Calculated properties

Compound	Space group	System	Method	Remark	⁹¹Zr anisotropic hyperfine coupling constant b (A∥ = a + 2b) [MHz]
baddeleyite (zirconium(IV) oxide)	-	F-Sr pair (F$_\text{O}$–Sr$_\text{Zr}$), charge 0, spin 1/2, on the O site with 3 Zr at a mean 2.09 Å, about C1 symmetry, nucleus: Zr with 7 O at 2.03 to 2.44 Å, 2.05 Å from the atom with the most spin	PBEsol on HSE06 geometries	this charge is never the stable one; the isotropic part lacks core polarization	0.64
hafnium zirconate	Pc	F-La pair (F$_\text{O}$–La$_\text{Hf}$), polar orthorhombic phase, Hf and Zr in alternate (001) planes, charge +1, spin 1/2, on the O site with 1 Hf and 2 Zr at a mean 2.11 Å, about C1 symmetry, nucleus: Zr with 7 O at 2.02 to 2.29 Å, 4.02 Å from the atom with the most spin	r2SCAN on HSE06 geometries	a lower, rearranged state exists; the isotropic part lacks core polarization; in a test radical the isotropic part was over 25% off the all-electron value	-5.71